First-principles data

Q: What does DFT-r2SCAN give for TlFe2S3 (Cmcm)?
A: The net magnetic moment μ is 0.00 μ_B/atom.

Q: What does DFT-PBE give for strontium hexafluorosilicate (No. 128)?
A: The atomic volume is 17.4 Å^3/atom.

Task: estimate the DFT-r2SCAN result for Cs4RbI5 (No. 87).
Answer: mass per unit volume 3.62 g/cm^3, formation energy ΔEcp relative to the most competing phases 7 meV per atom and E_coh 2.74 eV atom⁻¹

Q: What does r2SCANh give for HfAuAl (No. 216)?
A: The atomic volume is 20.3 Å^3/atom.